Computed values

At the r²SCAN+rVV10 level, RbKSi6As6 (Pm) shows a crystal density of 3.43 g/cc, a signed distance to the hull of all other phases (positive above) of 28 meV atom⁻¹ and a cohesive energy of 3.80 eV/atom.

At the r²SCAN+rVV10 level, ZnTaWN3 (P3m1) shows a crystal density of 11.65 g/cc, a signed distance to the hull of all other phases (positive above) of 121 meV atom⁻¹, a cohesive energy of 6.14 eV/atom and a Fermi-level density of states of 0.11 per eV per atom.

According to r2SCAN, HfSe (P-6m2) has a crystal density of 11.09 g/cc and a Fermi-level density of states of 0.06 per eV per atom.

According to r²SCAN+U, Na2NiO2 (Immm) has a crystal density of 3.73 g/cc and a signed distance to the hull of all other phases (positive above) of 11 meV atom⁻¹.

According to r²SCAN+rVV10, TlAlTe2 (I4/mcm) has a crystal density of 6.52 g/cc, a signed distance to the hull of all other phases (positive above) of -93 meV atom⁻¹ and a cohesive energy of 3.33 eV/atom.

According to r²SCAN+rVV10, RbPrZnS3 (Pnma) has a crystal density of 4.30 g/cc and a signed distance to the hull of all other phases (positive above) of 23 meV atom⁻¹.

At the r2SCAN level, Rb3Au7 (Cmmm) shows a crystal density of 9.85 g/cc, a signed distance to the hull of all other phases (positive above) of -24 meV atom⁻¹, a cohesive energy of 2.93 eV/atom and a Fermi-level density of states of 0.21 per eV per atom.

According to r2SCAN, Na3PO4 (Pmn21) has a crystal density of 2.51 g/cc, a signed distance to the hull of all other phases (positive above) of 13 meV atom⁻¹ and a cohesive energy of 4.60 eV/atom. When Na3PO4 (P-421c) is measured, the cohesive energy is 3550.7 kJ/mol (enthalpy of atomisation at 298 K).

According to r2SCAN, Cs7Ag4 (P3) has a crystal density of 2.75 g/cc, a signed distance to the hull of all other phases (positive above) of 25 meV atom⁻¹, a cohesive energy of 1.45 eV/atom and a Fermi-level density of states of 0.74 per eV per atom.

At the r²SCAN+U level, MoO3 (Pc) shows a crystal density of 4.48 g/cc and a signed distance to the hull of all other phases (positive above) of 5 meV atom⁻¹. Measurements on MoO3 (Pnma) find a density of 4.7 g/cm³ (given as relative density).

At the r2SCAN level, InN (P42/mnm) shows a crystal density of 6.56 g/cc, a signed distance to the hull of all other phases (positive above) of 47 meV atom⁻¹ and a cohesive energy of 3.65 eV/atom. As measured, InN (wurtzite, P63mc) has a density of 6.88 g/cm³ (300 K) and a cohesive energy of 175 kcal/mol.

At the r²SCAN+U level, Cs4FeRuO6 (Amm2) shows a crystal density of 4.67 g/cc and a signed distance to the hull of all other phases (positive above) of 95 meV atom⁻¹.